Calculated properties

nitronium nitrate (N2O5) (P63/mmc) (at 0.5 GPa) was studied in DD-RSH-CAM, where its theoretical smallest direct gap equals 6.150 eV.
Within PBEsol, tetragonal Pd<sub>3</sub>Sc<sub>2</sub>Y (P4/mmm) (P = 10 GPa) is found to have a volume of 17.2 Å³/atom.
monoclinic Zn<sub>4</sub>CuPd (C2/m) was studied in BEEF-vdW, where its volume equals 14.5 Å³/atom.
Within evGW0@r²SCAN, monoclinic ordered GeSe<sub>0.25</sub>Te<sub>0.75</sub> (Pm) is found to have a theoretical band gap of 0.40 eV.
Within vdW-DF-cx, C14H8S6 (P21/c) (at 1 GPa) is found to have a theoretical smallest direct gap of 1.189 eV.
Within HSE06+D3(BJ), C6H7N3O3 (P21/c) (+1.6% biaxial strain in the (001) plane, other dimensions held) (remark: doubtful) is found to have a hole mass (harmonic mean over directions) of 5.688 m_e.
rhombohedral GeSb<sub>2</sub>Te<sub>4</sub> (R3m) was studied in BEEF-vdW, where its theoretical band gap equals 0.31 eV.
Within PBE0, monoclinic CdCu<sub>2</sub>SiSSe<sub>3</sub> (Cm) is found to have a theoretical smallest direct gap of 2.326 eV.
Within PBEsol, orthorhombic Au<sub>2</sub>SiS<sub>2</sub>Se (Imm2) is found to have an energy of formation of -0.13 eV/atom.
hexagonal ordered GaTe<sub>0.5</sub>Se<sub>0.5</sub> (P6<sub>3</sub>mc) (biaxial ε<sub>∥</sub> = -0.8%, (0001) plane) was studied in r²SCAN+D3(BJ), where its energy relative to the unstrained cell equals 1.464 meV/atom and its mean in-plane stress, positive in tension equals -0.903 GPa.
Within SCAN+rVV10, hexagonal YSc<sub>3</sub>N<sub>2</sub> (P6<sub>3</sub>/mmc) (+2.4% equibiaxial strain in (0001), other strain components zero) is found to have a theoretical band gap of 0.00 eV.
Within LDA, Rh2Co (Cm) (spins parallel) is found to have a volume of 12.4 Å³/atom.
Within r²SCAN+rVV10, rhombohedral Pt<sub>2</sub>Se<sub>3</sub> (R-3m) is found to have an energy of formation of -0.41 eV/atom.
Within r2SCAN, trigonal PbV<sub>6</sub>Ta<sub>4</sub>Si (P-3m1) is found to have a volume of 15.5 Å³/atom.
monoclinic MoW<sub>2</sub>S<sub>4</sub>Te<sub>2</sub> (Cm) (uniaxial strain ∥ [010]: +2%) was studied in rev-vdW-DF2 (remark: doubtful), where its mean electron mass equals 0.68 m_e.
Within r²SCAN+D3(BJ), CN6O (Pnma) (+2.25% biaxial strain in the (001) plane, other dimensions held) (remark: doubtful: the pseudopotential, basis or grid may have caused an error) is found to have an energy relative to the unstrained cell of -0.146 meV/atom and a mean in-plane stress, positive in tension of 0.611 GPa.
Within r2SCAN, tetragonal Al<sub>3</sub>Cd<sub>4</sub>AgBa<sub>2</sub> (P-4m2) is found to have a density of states within about 0.2 eV of the Fermi level of 0.445 states/eV per atom.
Within PBEsol, NaCu3Te2 (R-3m) (remark: doubtful: this method may have relaxed the cell to another structure than the given one) is found to have a volume of 20.2 Å³/atom.
Within HSEsol, tetragonal HgBr (I4/mmm) (keeping the HgCl lattice) is found to have a theoretical smallest direct gap of 3.399 eV and a hole mass (harmonic mean over directions) of 0.850 m_e.
Within HSE06, monoclinic Al<sub>3</sub>BNP<sub>3</sub> (Cm) (+2% equibiaxial strain in (010), other strain components zero) is found to have a theoretical band gap of 0.75 eV.
tetragonal GaInCdGeN<sub>4</sub> (I-4) (uniaxial [100] strain of -3%, laterally clamped) was studied in SOGGA11-X, where its theoretical band gap equals 3.77 eV.
Within LDA, Ni2GeSe4 (Fd-3m) is found to have a density of states within about 0.4 eV of the Fermi level of 0.608 states/eV per atom, an elastic constant C11 of 93.99 GPa, an elastic constant C12 of 85.25 GPa and an elastic constant C44 of 35.52 GPa.
Within SCAN, tetragonal Ga<sub>2</sub>AuPdCa (I-4m2) (P = 2.5 GPa) is found to have a density of states within about 0.2 eV of the Fermi level of 0.421 states/eV per atom.
Within PBEsol, Sn5Ge10Pb (P3m1) is found to have an energy of formation of 0.10 eV/atom.
Within PET-OMat-S (machine-learned potential), monoclinic CrInO<sub>2</sub> (C2/m) is found to have a volume of 13.4 Å³/atom.
Within PET-OMAD-S (machine-learned potential), monoclinic Lu<sub>2</sub>C<sub>2</sub>N<sub>4</sub>O (C2/c) (biaxial ε<sub>∥</sub> = -1%, (001) plane) is found to have a volume of 11.0 Å³/atom.
triclinic C<sub>24</sub>H<sub>20</sub>ClNO<sub>2</sub>S<sub>2</sub> (P-1) was studied in rev-vdW-DF2 (remark: doubtful), where its mean electron mass equals 6.55 m_e.
Cu2B2S3Se (C2) (C2 order with 42% unlike pairs) was studied in PET-OMAD-S (machine-learned potential), where its shear modulus (Hill average) equals 60.27 GPa, its Young's modulus (Hill average) equals 153.9 GPa, its highest zone-centre vibration of the computed cell equals 643.5 cm⁻¹, its energy relative to the C2 order with 50% unlike pairs equals 1.972 meV/atom, its Poisson's ratio (Hill average) equals 0.276 and its longitudinal speed of sound in a polycrystal equals 6.463 km/s.
Within PBEsol+D3(BJ), orthorhombic NaSb<sub>3</sub>O<sub>4</sub>Br<sub>2</sub> (Amm2) is found to have a theoretical smallest direct gap of 2.492 eV.
Within AM05, trigonal Co<sub>2</sub>Cr<sub>4</sub>CAs (P-3m1) is found to have a theoretical band gap of 0.00 eV.
TaNb2Ni2Al7 (Cm) (+2% biaxial strain in the (100) plane, other dimensions held) was studied in MACE-MPA-0 (machine-learned potential), where its energy relative to the unstrained cell equals 13.15 meV/atom and its mean in-plane stress, positive in tension equals 6.589 GPa.
Within HSE06, Sn2Cd3Se3Te2 (R-3m) is found to have a density of states within about 0.2 eV of the Fermi level of 0.044 states/eV per atom.